DFT results

## tantalum vanadium carbide (TaV3C) (space group C2/m), rich: C
r²SCAN results
surface energy of the lowest termination of the easiest face at the C-rich limit: 2.50 J/m²
work function of the lowest termination of the easiest face at the C-rich limit: 4.21 eV